Calculated properties

| Crystal | Symmetry | System | Theory | Remark | Result |
|---|---|---|---|---|---|
| t-phase HfO2 (P42/nmc) with 6.25% Ba (cation-site basis) and 3.12% compensating O vacancies (O-site basis) | - | clamped to the polar phase's (001) plane at -2% biaxial strain, in its own lowest orientation, one quasi-random Hf30Ba2O62 cell | r2SCAN+rVV10 | the tetragonal cell is distorted, and is tetragonal only on average | average AIM (Bader) charge of Ba 1.54 e; average AIM (Bader) charge of Hf 2.72 e; average AIM (Bader) charge of O -1.37 e |
| gaseous HfCl3(NiPr2) | - | name: trichloro(diisopropylamido)hafnium | G0W0@ωB97X-D3(BJ)//ωB97X-D3(BJ) | not checked against measurements | BE of occupied level 1 (levels counted from the highest, degeneracies grouped) 9.1 eV; BE of occupied level 2 (levels counted from the highest, degeneracies grouped) 11.2 eV; BE of occupied level 3 (levels counted from the highest, degeneracies grouped) 11.5 eV; BE of occupied level 4 (levels counted from the highest, degeneracies grouped) 11.8 eV; BE of occupied level 5 (levels counted from the highest, degeneracies grouped) 11.9 eV; BE of occupied level 6 (levels counted from the highest, degeneracies grouped) 12.1 eV |
| diamond(100)-(2×1) with each dimer atom capped by one H, plus 1.0 nm⁻² adsorbed HF | - | 1.01 nm² cell | r2SCAN+rVV10 | a rebuilt layer, which a real surface needn't reach | number of broken back bonds per cell 1 |
| Mg-doped, O-deficient Pca2_1 ZrO2 with Mg on 3.12% of cation sites and O vacancies on 1.56% (charge-compensating) plus 3.12% (uncompensated) of the O sites | - | stress-free, one quasi-random Zr31MgO61 cell, uniform polarization reversal through the tetragonal structure | PBEsol | not checked against measurements | ferroelectric switching barrier 41.3 meV per formula unit; reaction energy of polarization switching, E_final − E_initial, without dopant rearrangement 17.6 meV per formula unit; spontaneous polarization Ps (half the switched charge along c) 50.6 μC cm⁻² |
| monoclinic Ga2O3 | - | iridium atom occupying a gallium lattice site (Ir(Ga)), charge +1, spin 1/2, on the Ga site with 6 O at a mean 2.00 Å, about Cs symmetry, nucleus: Ga with 4 O at 1.82 to 1.91 Å, 3.36 Å from the atom with the most spin | HSE06 | the isotropic part lacks core polarization | isotropic hf interaction constant a of ⁶⁹Ga 30.8 MHz; axial hyperfine coupling constant b of ⁶⁹Ga (with A∥ = a + 2b) 3.13 MHz |
| Si(100)-(2×1), with one Cl on each dimer atom | - | O atom (in C4H12O4Ti; bonded to C and Ti, and to Si of the surface) of reacted Ti(OMe)4 (turned into C4H12ClO4Ti (with Cl from the slab, on Si)), coverage 0.85 per nm² | r2SCAN on r2SCAN+rVV10 geometries | other products may be lower | Bader atomic charge q(O) in the electronic ground state -1.39 e; O Bader charge (core-hole state, incl. hole charge) -0.83 e; Bader electron gain ΔN of the adsorbate in response to core ionization (overestimates the transferred charge) 0.20 |
| Si GB diffusion in fcc Ir (along the Σ3(112)[1-10] STGB) | - | - | PBEsol | the same calculation in r2SCAN missed its lab check | Em of the substitutional Si–Ir vacancy pair along [1-10] 1.44 eV; Em of the substitutional Si–Ir vacancy pair along [11-1] 1.39 eV; Em of the Si interstitial/interstitialcy along [1-10] 1.64 eV |
| uncovered RuO2(110) surface | - | reaction H2 → H* + H* (dissociative adsorption), 1.18 nm² cell | rev-vdW-DF2//r2SCAN+rVV10 | r2SCAN+rVV10 missed its lab check on barriers; its electronic state is in doubt; r2SCAN+rVV10's magnetism here may be an artefact | transition-state energy relative to the adsorbed state 0.35 eV; ETS − E(separated reactants) -0.16 eV; reverse barrier 0.79 eV |
| aqueous-phase Ti–O bond scission in the TiO2 cluster model Ti(OH)3-OTi(OH)3 by HO2⁻ without O–O cleavage in the anion | - | 3 further explicit waters, etchant at 1 mol/L, a path on which the metal first binds the new group | r2SCAN-D4/SMD//B3LYP-D4 | this method missed its lab check; in ωB97M-V/SMD it lies below a neighboring minimum, so is no barrier from that side; includes the metal's uptake of water; the metal may hold too few waters; forms with a further bridge, which can be much lower, were left out | TS3 free energy referenced to the free reactants (H transfer, 25 °C) -59.2 kJ mol⁻¹ |
| clean Pd(111) | - | ordered monolayer of the amine C8H19N (R-NH2 → RNH2*, R = octyl), 5.09 molecules per nm², 1 per cell | rev-vdW-DF2 | this kind of calculation missed its lab check; r2SCAN+rVV10's magnetism here may be an artefact | molecular layer thickness, taken as the vertical distance from the uncoated surface's top atom to the layer's top atom, H not counted 11.0 Å |
| free monolayer of h-BN | - | one impact of a neutral 25 eV H atom, incident along the normal, aimed at a point 0.1 Å from the highest B atom, on a line that passes 0.10 Å from B at the top and 1.38 Å from N at the top, slab at 0 K, depths below the host's highest atom, negative above it | r2SCAN molecular dynamics | one trajectory, not a mean | kinetic energy of the target slab 0.1 fs into the simulation 0.00 eV; kinetic energy of the target slab 1 fs into the simulation 0.00 eV; kinetic energy of the target slab 2 fs into the simulation 0.00 eV; kinetic energy of the target slab 2.9 fs into the simulation 0.01 eV; kinetic energy of the target slab 3.8 fs into the simulation 1.81 eV; kinetic energy of the target slab 4.6 fs into the simulation 5.63 eV |
| (CH3)2NNH2 on Ru(0001) with preadsorbed ethylbenzene (1.3 molecules/nm²) | - | 1.59 nm² cell, PhEt: ethylbenzene | rev-vdW-DF2 | - | sum of net atomic Bader charges over the adsorbate 0.10 e; work function shift upon adsorption -0.63 eV; wavenumber of the stiffest harmonic adsorbate mode 3305 cm⁻¹ |
| monoclinic B4C | Cm | lithium interstitial defect (Li(i)), in the growth that favours it most, with chemical potentials relative to the elements of -1.25 eV for Li | r2SCAN with HSE06 band edges | a lower state may be missing; not checked against measurements | charge-state +1 formation energy (EF at the VB maximum) 0.09 eV; formation energy with the Fermi level at midgap 1.98 eV |
| o-phase Hf0.5Zr0.5O2(100) on an amorphous SiO2 layer | - | Si atom (bonded to 4 O at 1.57 to 1.65 Å; 3.5 Å from the defect's centre; 0.9 Å into the amorphous SiO2 from the interface) at an O vacancy with 2 Al in place of Hf and Zr beside it (charge 0; 1.1 Å into the orthorhombic Hf0.5Zr0.5O2 from the interface) in a stack | r2SCAN ΔSCF on HSE06 geometries | atoms' shifts narrowly missed their lab check; one small model of the interface; the alloy is an ordered stand-in; the frozen core made Si's shifts 12% too large in test molecules | ΔBE(Si 2p) vs. the interior mean of defect-free amorphous SiO2 0.13 eV |
| amorphous gallium-zinc oxide (1:2 Ga:Zn) | - | O vacancy (charge +1; the missing O was bonded to 1 Ga and 2 Zn; nearest metals Ga at 1.6 Å, Zn at 1.9 Å, Zn at 2.1 Å, Ga at 2.9 Å and Zn at 3.4 Å) | LAK on r2SCAN geometries | not checked against measurements; a learned potential made the glass; this form is never the stable one in HSE06 | root-mean-square width of the entire electron spin resonance spectrum arising from indium, gallium and hydrogen hyperfine interactions 103.6 mT; overall ESR hyperfine broadening from In, Ga and H nuclei (standard deviation σ, single dominant nucleus excluded) 3.0 mT; spin PR (fraction of the ~160-atom supercell) 0.039 |
| polar Pca2₁ phase of HfO2 with 6.25 cat.% Mg and 6.25 cat.% Mo | - | stress-free, one quasi-random Hf28Mg2Mo2O64 cell, single domain, axis 1 the long one and 3 along the polarization as counted from fluorite | PBEsol | not checked against measurements | C11 333 GPa; C22 369 GPa; C33 365 GPa; C23 120 GPa; C13 96 GPa; C12 127 GPa |